[r2SCAN] (01-12)-oriented Ba4 Hf1 O12 Ru3 surface (R-3m), BaO-terminated, with BaO2 beneath, from the bulk band edges: IP = 3.1 eV
[HSE06] (001)-oriented B2 Mg1 O6 Sr2 surface (C2/m), Sr-terminated, with 2 O beneath, from the bulk band edges: IP = 5.1 eV
[r2SCAN] (111)-oriented Cs3PuO4(OH)2·3H2O surface (C2/c), terminated by H (out of OH), with O (out of OH), H (out of OH), CsH, H, O (out of OH) and H beneath, from the bulk band edges: IP = 4.7 eV
[r2SCAN] Ce3AlVS7 (P63), (10-10) surface, ending in S over S and Ce, from the bulk band edges: IP = 4.7 eV
[r2SCAN+rVV10] (011)-oriented C12H10N2O4SZn surface (C2/c), terminated by H (out of CH3), with N (out of HNO), CH (out of C2H), C (out of C2H), H, HO (out of HNO), CH2 (out of CH3) and H beneath, from the bulk band edges: IP = 6.6 eV
[r2SCAN+rVV10] (10-2)-oriented C14H20CuN4O12Zn surface (P-1), terminated by a half-occupied layer of H4O2, with HO beneath, from the bulk band edges: IP = 5.1 eV
[HSE06] (001)-oriented Bi1 H1 O12 P4 surface (P-1), O-terminated, with O and PO beneath, from the bulk band edges: IP = 9.9 eV
[r2SCAN] (001)-oriented Li1 O9 P3 Sr1 surface (P-1), O-terminated, with P, O, O and 2 O beneath, from the bulk band edges: IP = 10.0 eV
[HSE06] (310)-oriented Cu2 S3 Sr2 surface (C2/m), Cu-terminated, with Sr beneath, from the bulk band edges: IP = 4.4 eV
[r2SCAN] (011)-oriented Gd5 La3 O12 surface (I2_12_12_1), GdO2-terminated, with LaGdO2 beneath, from the bulk band edges: IP = 4.6 eV
[HSE06] (100)-oriented Cd1 Na1 Sb1 surface (Pnma), Na-terminated, with Cd beneath, from the bulk band edges: IP = 3.0 eV
[r2SCAN] (311)-oriented half-Heusler TaCoSn surface, terminated by a half-occupied layer of Sn, with Co beneath, from the bulk band edges: IP = 5.0 eV
[HSE06] (101)-oriented barite-type PbSO4 surface, Pb-terminated, with 2 O beneath, from the bulk band edges: IP = 7.3 eV
[r2SCAN] (101)-oriented ordered Mg0.5Zn0.5SiP2 surface (I-4), terminated by a half-occupied layer of P, with Mg beneath, from the bulk band edges: IP = 5.0 eV
[HSE06] (111)-oriented Gd1 La7 O12 surface (I2_12_12_1), terminated by 3 O, with 3 O and 3 O beneath, from the bulk band edges: IP = 6.0 eV
[r2SCAN] (001)-oriented Cd1 O10 Pb6 Te1 surface (C222_1), terminated by a half-occupied layer of O, with O and PbTe beneath, from the bulk band edges: IP = 6.5 eV
[HSE06] (102)-oriented ordered CuIn0.5Al0.5S2 surface (I-4), Cu2InAlS3-terminated, with S beneath, from the bulk band edges: IP = 6.1 eV
[r2SCAN] (001)-oriented Ca3 In1 N3 surface (Cmcm), Ca3 In1 N3-terminated, with Ca3 In1 N3 beneath, from the bulk band edges: IP = 3.5 eV
[HSE06] Ba2InRuO6 (Fm-3m), (100) surface, ending in O over 2 Ba, from the bulk band edges: IP = 4.3 eV
[r2SCAN] CdGa4As4S (R3m), (01-120) surface, ending in S over CdGa4As4, from the bulk band edges: IP = 5.2 eV
[HSE06] (001)-oriented Ba3 Hf2 S7 surface (I4/mmm), S-terminated, with Ba beneath, from the bulk band edges: IP = 4.7 eV
[r2SCAN+rVV10] (010)-oriented Cl5 N1 Si2 surface (P2_1/c), Cl-terminated, with Cl and Cl beneath, from the bulk band edges: IP = 7.7 eV
[r2SCAN] indium β-alumina (InAl11O17), (10-10) slab, terminated by In (out of InAl6O3), with a half-occupied layer of O, Al6O3 (out of InAl6O3) and 2 O beneath, from the bulk band edges: IP = 5.6 eV
[r2SCAN] (110)-oriented Ag2 Al1 B1 Se4 surface (I-4), Se-terminated, with AgB beneath, from the bulk band edges: IP = 5.8 eV